Computed values

With SevenNet-l3i5 (machine-learned potential), we obtain for BNbO₄ in F4̄3m, cubic an energy of formation of -2.42 eV per atom.
Calculations on Al₅P₂As₂Sb in Cm, monoclinic with optB86b-vdW (remark: doubtful: it includes the strain energy of another functional's geometry) yield an energy of formation of -0.46 eV per atom.
With WC, we obtain for In3P2As in Pmm2 (remark: doubtful: it includes the strain energy of another functional's geometry) an energy of formation of -0.21 eV per atom.
Calculations on MgLa₃Al₂ in P4/mmm, tetragonal with r2SCAN+SOC yield an energy of formation of -0.30 eV per atom.
With r2SCAN meta-GGA, we obtain for Cd4SnGe3As8 in C2 an energy of formation of -0.16 eV per atom.
With DFT-LDA, we obtain for YNi₂CuGa₄ in R3̄m, rhombohedral (remark: doubtful: it includes the strain energy of another functional's geometry) an energy of formation of -0.43 eV per atom.
Calculations on a 2D form of ordered HfS₀.₅Se₁.₅ in Pmn2₁, orthorhombic (1 layer thick) with PET-OMAD-S+D3(BJ) (machine-learned potential) yield an energy of formation of -1.24 eV per atom.
With PET-MAD-S 1.6 (machine-learned potential), we obtain for YAlSi in P6̄2m, hexagonal an energy of formation of -0.60 eV per atom.
With BEEF-vdW, we obtain for FePtNi2 in I4/mmm (remark: doubtful: it includes the strain energy of another functional's geometry) an energy of formation of -0.11 eV per atom.
Calculations on LaLuO₃ in P3m1, trigonal with DFT (PBEsol) yield an energy of formation of -3.51 eV per atom.
Calculations on Cs₃Bi₃S₃TeSe₂ in Cm, monoclinic with DFT (PBEsol) yield an energy of formation of -0.76 eV per atom.
With DFT-LDA, we obtain for Nb₂Mo in I4/mmm, tetragonal (remark: doubtful: it includes the strain energy of another functional's geometry) an energy of formation of -0.08 eV per atom.
Calculations on a 2D form of InRhF₆ in C2/m, monoclinic (1 layer thick) with r2SCAN-L (remark: doubtful: it includes the strain energy of another functional's geometry) yield an energy of formation of -2.10 eV per atom.
With r2SCAN+SOC, we obtain for Zr₂RuGa₃ in P6₃/mmc, hexagonal (remark: doubtful: it includes the strain energy of another functional's geometry) an energy of formation of -0.66 eV per atom.
With rVV10, we obtain for BiGaSnTe in R3m an energy of formation of -0.09 eV per atom.
Calculations on In₂Ga₂TeS₅ in Cm, monoclinic with rev-vdW-DF2 yield an energy of formation of -0.63 eV per atom.
With r2SCAN+rVV10, we obtain for TaCo2Te3 in P21/m an energy of formation of -0.26 eV per atom.
With r2SCAN+D3(BJ)-ATM, we obtain for CaPt₂GaSi in P4/nmm, tetragonal an energy of formation of -1.02 eV per atom.
Calculations on VMoSi₄ in Cmme, orthorhombic with DFT-LDA yield an energy of formation of -0.50 eV per atom.
Calculations on MnFe7Pd6Ni2 in C2 with HSE06 hybrid DFT (remark: doubtful: it includes the strain energy of another functional's geometry) yield an energy of formation of -0.28 eV per atom.
Calculations on Ca₆La₃Al₂GaN₃ in C2/m, monoclinic with r2SCAN meta-GGA yield an energy of formation of -0.77 eV per atom.
With DFT-LDA, we obtain for TiMo₂Ge₆ in C222, orthorhombic (remark: doubtful: it includes the strain energy of another functional's geometry) an energy of formation of -0.32 eV per atom.
Calculations on PtTa₂Te₅Se in Cm, monoclinic with SevenNet-0 (machine-learned potential) (remark: doubtful: it includes the strain energy of another functional's geometry) yield an energy of formation of -0.44 eV per atom.
With DFT (PBEsol), we obtain for MgGaAlSe2Te2 in C2 an energy of formation of -0.65 eV per atom.